monoclinic hafnium oxide, Te atom occupying an O lattice site (Te_O), charge +1, spin 1/2, on the O site with 3 Hf at a mean 2.08 Å, about C1 symmetry, nucleus: O with 4 Hf at 2.08 to 2.33 Å, 2.84 Å from the atom with the most spin / PBEsol on HSE06 geometries (remark: this charge is never the stable one) / ¹⁷O isotropic hyperfine coupling constant: -7.86 MHz / uniaxial hyperfine constant b of the oxygen-17 nucleus (A∥ = a + 2b): -2.04 MHz / C_Q(¹⁷O): -1.19 MHz / spin density integrated over the atom's Voronoi cell: 0.016 electrons
θ-Al2O3 (space group C2/m), N on O's site next to a vacancy of Al, charge +3, spin 1/2, on the Al site with 4 O at a mean 1.77 Å and the O site with 3 Al at a mean 1.83 Å, about Cs symmetry, nucleus: O with 4 Al at 1.82 to 2.03 Å, 3.23 Å from the atom with the most spin / HSE06 / ¹⁷O isotropic hyperfine coupling constant: -2.29 MHz / uniaxial hyperfine constant b of the oxygen-17 nucleus (A∥ = a + 2b): -0.95 MHz / C_Q(¹⁷O): -0.96 MHz / η_Q: 0.36 / spin density integrated over the atom's Voronoi cell: 0.004 electrons / site-projected net spin of p character (PAW sphere): 0.003 electrons